An antimony substitutional on germanium (SbGe) (site 1 of 2) in UCo$_2$Ge$_2$ [Cmmm] (1 in 12) was studied in r²SCAN, where its D(E) averaged from about 0.4 eV below to about 0.4 eV above E$_F$ equals 0.733 states/eV per atom, its DOS spin polarization near E$_F$ equals -8.09 %, its total spin moment per cell equals 9.215 μB and its largest local magnetic moment (spin contribution) equals 2.385 μB. A neutral Zn vacancy (site 2 of 2) in MgHfRh4Zn2 [P4/mmm] (32-atom cell) was studied in vdW-DF3-opt2, where its D(E) averaged from about 0.4 eV below to about 0.4 eV above E$_F$ equals 0.479 states/eV per atom. Within LDA, a cadmium substitutional on gallium (CdGa) in Ag$_6$ZnGa [P4/mmm] (1 in 4) is found to have a D(E) averaged from about 0.4 eV below to about 0.4 eV above E$_F$ of 0.295 states/eV per atom. Si substituting for Ge in Ti2GeN [R-3m] (1 in 7) was studied in r²SCAN, where its D(E) averaged from about 0.4 eV below to about 0.4 eV above E$_F$ equals 0.645 states/eV per atom. Nb$_6$Mn$_7$ [R$\bar{3}$m] was studied in GGA-PBEsol, where its D(E) averaged from about 0.4 eV below to about 0.4 eV above E$_F$ equals 1.339 states/eV per atom, its arithmetic mean of the Voigt and Reuss shear moduli equals 78.81 GPa, its E$_{VRH}$ equals 213.5 GPa, its elastic tensor component C$_{11}$ equals 366.1 GPa, its elastic tensor component C$_{12}$ equals 205.9 GPa and its elastic tensor component C$_{13}$ equals 171.9 GPa. Within GGA-PBEsol, C substituting for As (next to 3 As and 1 Fe) in FeAs4 [C2/m] (1 in 24) is found to have a D(E) averaged from about 0.4 eV below to about 0.4 eV above E$_F$ of 0.488 states/eV per atom. Within M11-L, a neutral beryllium monovacancy (VBe) (site 2 of 2) in Be$_2$Ru [P6$_3$/mmc] (36-atom cell) is found to have a D(E) averaged from about 0.4 eV below to about 0.4 eV above E$_F$ of 0.654 states/eV per atom. Within HSE, Hf$_4$Ti$_4$Ni$_3$Pd [Pm] is found to have a D(E) averaged from about 0.4 eV below to about 0.4 eV above E$_F$ of 0.511 states/eV per atom. Within r²SCAN+SOC, TaWRu$_6$ [P4/mmm] is found to have a D(E) averaged from about 0.4 eV below to about 0.4 eV above E$_F$ of 0.984 states/eV per atom. Within HSE, MgYNiCu [F$\bar{4}$3m] is found to have a D(E) averaged from about 0.4 eV below to about 0.4 eV above E$_F$ of 0.542 states/eV per atom. A vanadium substitutional on molybdenum (next to 2 N) in Ta$_3$Mo$_3$CN$_3$ [P4mm] (1 in 12) was studied in GGA-PBEsol, where its D(E) averaged from about 0.4 eV below to about 0.4 eV above E$_F$ equals 0.440 states/eV per atom. Within GGA-PBEsol, TaNbCN [P3m1] is found to have a D(E) averaged from about 0.4 eV below to about 0.4 eV above E$_F$ of 0.374 states/eV per atom. ScNiZn$_4$ [Pmma] was studied in AM05, where its D(E) averaged from about 0.4 eV below to about 0.4 eV above E$_F$ equals 0.498 states/eV per atom. Within r²SCAN, a tellurium substitutional on bismuth (TeBi) (site 2 of 2) in La$_6$As$_2$SbBi$_3$ [P$\bar{1}$] (1 in 9) is found to have a D(E) averaged from about 0.4 eV below to about 0.4 eV above E$_F$ of 0.162 states/eV per atom. A titanium substitutional on scandium (TiSc) (next to 6 Cl) in Sc$_7$BCl$_{12}$ [R$\bar{3}$] (1 in 14) was studied in GGA-PBEsol, where its D(E) averaged from about 0.4 eV below to about 0.4 eV above E$_F$ equals 0.423 states/eV per atom, its DOS spin polarization near E$_F$ equals 7.26 %, its total spin moment per cell equals 1.256 μB and its largest local magnetic moment (spin contribution) equals 1.371 μB. Lead at a substitutional site (PbAg) in 3C-silver (1 in 27) was studied in r²SCAN+SOC (remark: doubtful), where its D(E) averaged from about 0.4 eV below to about 0.4 eV above E$_F$ equals 0.265 states/eV per atom. Within OFR2, N substituting for C (next to 6 Ti) in Ti3TaC2As2 [P3m1] (1 in 8) is found to have a D(E) averaged from about 0.4 eV below to about 0.4 eV above E$_F$ of 0.433 states/eV per atom. Within r²SCAN, a neutral strontium antisite on the calcium site (SrCa) in Sr$_2$CaCu$_2$ [P4/mbm] (30-atom cell) is found to have a D(E) averaged from about 0.4 eV below to about 0.4 eV above E$_F$ of 0.626 states/eV per atom. Within r²SCAN, ordered Hf$_{1.5}$Ti$_{0.5}$Pt$_3$ [Amm2] is found to have a D(E) averaged from about 0.4 eV below to about 0.4 eV above E$_F$ of 0.481 states/eV per atom and a mixing enthalpy with respect to I4/mmm Hf$_2$Pt$_3$ and I4/mmm Ti$_2$Pt$_3$ of 7.108 meV/atom. A neutral nickel antisite on the chromium site (NiCr) in CrNiGe [Cmcm] (24-atom cell) was studied in r²SCAN (remark: doubtful), where its D(E) averaged from about 0.4 eV below to about 0.4 eV above E$_F$ equals 0.443 states/eV per atom, its DOS spin polarization near E$_F$ equals -4.80 %, its total spin moment per cell equals 4.532 μB and its largest local magnetic moment (spin contribution) equals 3.258 μB. A copper substitutional on gold (CuAu) in Ca$_2$PtAu [P4/mmm] (1 in 8) was studied in HSE, where its D(E) averaged from about 0.4 eV below to about 0.4 eV above E$_F$ equals 0.365 states/eV per atom. Within r²SCAN, a neutral titanium antisite on the zirconium site (TiZr) (site 3 of 3) in ordered Zr$_{0.625}$Ti$_{0.375}$N [P2/m] (32-atom cell) is found to have a D(E) averaged from about 0.4 eV below to about 0.4 eV above E$_F$ of 0.388 states/eV per atom. Within r²SCAN, a neutral strontium monovacancy (VSr) in LiSr$_4$Fe$_3$O$_{12}$ [Im$\bar{3}$m] (40-atom cell) is found to have a D(E) averaged from about 0.4 eV below to about 0.4 eV above E$_F$ of 0.463 states/eV per atom, a total spin moment per cell of 22.87 μB and a largest local magnetic moment (spin contribution) of 2.505 μB. A neutral magnesium monovacancy (VMg) (site 3 of 3) in Mg$_5$Au$_4$Ge [P4/mmm] (40-atom cell) was studied in GGA-PBEsol, where its D(E) averaged from about 0.4 eV below to about 0.4 eV above E$_F$ equals 0.281 states/eV per atom. A neutral Ti vacancy (site 2 of 2) in NbTi3O8 [Immm] (36-atom cell) was studied in OFR2, where its D(E) averaged from about 0.4 eV below to about 0.4 eV above E$_F$ equals 0.270 states/eV per atom. RhPtSi [F$\bar{4}$3m] was studied in HISS, where its D(E) averaged from about 0.4 eV below to about 0.4 eV above E$_F$ equals 0.245 states/eV per atom. Within LDA, a neutral sulfur monovacancy (VS) in thiospinel nickel cobalt sulfide (28-atom cell) is found to have a D(E) averaged from about 0.4 eV below to about 0.4 eV above E$_F$ of 0.679 states/eV per atom. Within r²SCAN, Sr$_5$Sn$_2$ [C2/c] is found to have a D(E) averaged from about 0.4 eV below to about 0.4 eV above E$_F$ of 0.457 states/eV per atom. A tin substitutional on aluminum (SnAl) (site 1 of 3) in RhCo$_5$Al$_6$ [P4/mmm] (1 in 24) was studied in GGA-PBEsol, where its D(E) averaged from about 0.4 eV below to about 0.4 eV above E$_F$ equals 0.492 states/eV per atom, its DOS spin polarization near E$_F$ equals 2.57 %, its total spin moment per cell equals 0.684 μB and its largest local magnetic moment (spin contribution) equals 0.178 μB. Within HSE, a zinc substitutional on aluminum (ZnAl) (3-fold site) in LaRhAl$_5$ [P4/mmm] (1 in 20) is found to have a D(E) averaged from about 0.4 eV below to about 0.4 eV above E$_F$ of 0.236 states/eV per atom. In$_2$SiO [Fdd2] was studied in optB88-vdW (remark: doubtful: the average over energy may be far from the value at the Fermi level itself, and can even change the other way), where its D(E) averaged from about 0.4 eV below to about 0.4 eV above E$_F$ equals 0.148 states/eV per atom. Within HSE, BaPbCu2Te4 [Imma] is found to have a D(E) averaged from about 0.4 eV below to about 0.4 eV above E$_F$ of 0.156 states/eV per atom.